Q: What does HSE06 hybrid DFT give for huntite-type YSc₃(BO₃)₄?
A: The calculated lowest direct bandgap is 6.82 eV.